{"compound": "NbN (10-10) [P-6m2] grown on CdCN2 (11-20) [R-3m], lattice match 2", "method": "r2SCAN+rVV10", "closest atomic contact across the interface [Å]": 2.29, "potential step due to the interface dipole [eV]": 0.833}
{"compound": "Ti2Sn3", "space_group": "Cmce, orthorhombic", "method": "r2SCAN", "net magnetization [μB/atom]": 0.00}
{"compound": "SmRh (110) [Pm-3m] on Bi2O2Te (103) [I4/mmm]", "method": "r2SCAN+rVV10 with HSE06 band edges", "remark": "this method failed a lab check: a barrier's change between two metals on one substrate; 4f levels left out", "p-type Schottky barrier height [eV]": 0.384}
{"compound": "WSe2 on HfNCl", "method": "r2SCAN+rVV10 with HSE06 band edges", "conduction band offset Ec(top layer) − Ec(bottom layer) [eV]": 0.592}
{"compound": "Ibam SiS2(010) on Fd-3m Ge(100)", "method": "r2SCAN+rVV10", "work of separation W_sep [J/m2]": 0.280, "closest atomic contact across the interface [Å]": 3.17, "potential step due to the interface dipole [eV]": -0.359}
{"compound": "amorphous SiO2/HfO2 stack with an oxide layer whose cations are 75% germanium and 25% barium", "method": "r2SCAN", "remark": "a learned potential made the glass", "shift in threshold voltage [V]": -0.513, "extra thickness [Å]": 2.77, "E_form per cation w.r.t. crystalline oxide [eV]": -0.357}
{"compound": "Na contact to InP (110)", "method": "r2SCAN", "energy per unit interface area [J/m2]": -0.598}
{"compound": "1L-SrFI/1L-PtSSe", "method": "HSE06 with r2SCAN's spin-orbit shift", "calculated band gap of the bottom layer [eV]": 2.11, "calculated band gap of the top layer [eV]": 5.42}
{"compound": "LiPd (10-10) [P-6m2] grown on LaYO3 (100) [Pnma]", "method": "r2SCAN+rVV10", "remark": "this method failed a lab check: work of separation", "work of separation W_sep [J/m2]": 1.49}
{"compound": "MgCN2 (11-20) [R-3m] grown on CdSe (11-20) [P6_3mc]", "method": "r2SCAN+rVV10", "work of separation W_sep [J/m2]": 0.658, "closest atomic contact across the interface [Å]": 2.35, "potential step due to the interface dipole [eV]": -0.661}
{"compound": "Ti3Co on amorphous HfO2", "method": "r2SCAN", "remark": "a learned potential made the glass; this method failed a lab check: effective work function on HfO₂", "Φm,eff [eV]": 3.54}
{"compound": "Ba3As14 (010) [P2_1/c] with a Pb3O4 (100) [Pbam] overlayer", "method": "r2SCAN+rVV10 with HSE06 band edges", "valence band offset Ev(film) − Ev(substrate) [eV]": -0.597, "conduction band offset Ec(film) − Ec(substrate) [eV]": -0.614}
{"compound": "Ga2O3 (100) [C2/m] grown on MgF2 (100) [P4_2/mnm]", "method": "r2SCAN+rVV10", "work of separation W_sep [J/m2]": 0.907, "closest atomic contact across the interface [Å]": 1.93, "potential step due to the interface dipole [eV]": -1.15}
{"compound": "AlSb (110) [F-43m] grown on Sr2NBr (10-14) [R-3m]", "method": "r2SCAN+rVV10", "work of separation W_sep [J/m2]": 0.693, "closest atomic contact across the interface [Å]": 1.82, "potential step due to the interface dipole [eV]": 1.67}
{"compound": "TiSi2 contact to ZnSe (001)", "method": "r2SCAN", "energy per unit interface area [J/m2]": 1.14}
{"compound": "C (0001) [P6_3/mmc] on BaS (100) [Fm-3m]", "method": "r2SCAN+rVV10 with HSE06 band edges", "remark": "this method failed a lab check: a barrier's change between two metals on one substrate", "n-type Schottky barrier height [eV]": 2.52, "p-type Schottky barrier height [eV]": 0.548}